Computed values

HgCN2 [P2_1/c], uniaxial [001] strain of +1.2%
functional: rVV10
calculated VBM–CBM gap: 1.6 eV

ScAlO3 [P21/m], +3% biaxial strain in the (100) plane
functional: r2SCAN
remark: without LO-TO splitting
highest Γ-point phonon frequency: 790 cm-1

CdCN2 [C2/m]
functional: r2SCAN
unit cell dimension a: 6.159 Å
b: 3.556 Å
unit-cell parameter c: 5.278 Å
D_calc: 4.755 g/cm³
average nearest-neighbor distance ⟨dNN⟩: 1.517 Å
avg. distance from Cd to its 6 NNs: 2.378 Å

ordered Hf0.25Zr0.75C [I4/mmm]
functional: PET-OMAD-S (machine-learned potential)
remark: without LO-TO splitting
highest Γ-point phonon frequency: 591 cm-1

In4Sb2S3 [P-3m1]
functional: r2SCAN+D3(BJ)
formation enthalpy: -0.4 eV per atom

BaAu2SnSe4 [I222]
functional: PBEsol+D3
hole effective mass (harmonic mean over directions): 0.492 mₑ

TaSiP [P4/nmm]
functional: PBEsol
bulk resistivity × MFP, basal plane: 33.73 10⁻¹⁶ Ω m²
product of resistivity and electron mean free path along the c direction: 31.74 10⁻¹⁶ Ω m²
Poisson's ratio from the Hill-averaged bulk and shear moduli: 0.254
speed of sound (longitudinal, polycrystalline): 6.151 km/s
vt (polycrystal): 3.533 km/s
Debye temperature derived from elastic moduli: 475.7 K

ordered Mg0.6Zn0.4Te [I-4m2]
functional: r2SCAN
V/N: 32 Å³/atom